Calculations on interstitial F in NiSi [Pnma] (under 1 bar of F2, if no compound forms) with r²SCAN+rVV10 on rescaled r²SCAN geometries (remark: not checked against measurements) yield a log10 of the solubility in F atoms per host atom (100 °C) of -11.8, a log10 of the solubility in F atoms per host atom (400 °C) of -8.3 and a log10 of the solubility in F atoms per host atom (800 °C) of -6.7.

Calculations on interstitial fluorine in cubic C1 Ta1 [Fm3̄m] (F pushes one C aside and takes its lattice position, F₂ atmosphere at 1 bar, barring compound formation) with PBEsol on rescaled r²SCAN geometries (remark: not checked against measurements) yield a log10 of the solubility in F atoms per host atom (100 °C) of -42.4, a log10 of the solubility in F atoms per host atom (400 °C) of -24.9 and a log10 of the solubility in F atoms per host atom (800 °C) of -16.7.

Calculations on vacancy-trapped fluorine in cubic Ta [Im3̄m] (vacancies in thermal equilibrium, HF and H₂ partial pressures of 1 bar each, neglecting compound formation) with RPBE on rescaled r²SCAN geometries (remark: not checked against measurements) yield a log10 of the solubility in F atoms per host atom (100 °C) of -38.2, a log10 of the solubility in F atoms per host atom (400 °C) of -22.7 and a log10 of the solubility in F atoms per host atom (800 °C) of -15.4.

Calculations on interstitial fluorine in orthorhombic Si2 Ti1 [Fddd] (p(HF) = p(H₂) = 1 bar, assuming no compound formation) with r²SCAN+rVV10 on rescaled r²SCAN geometries (remark: not checked against measurements) yield a log10 of the solubility in F atoms per host atom (100 °C) of -38.7, a log10 of the solubility in F atoms per host atom (400 °C) of -23.4 and a log10 of the solubility in F atoms per host atom (800 °C) of -16.2.